First-principles data

compound  symmetry  case  theory  shortest Li–O bond length at the defect [Å]
wurtzite ZnO  P63mc  Cu on Zn's site next to interstitial Li, charge +1, C1 symmetry  HSE06 at r2SCAN's lattice  1.870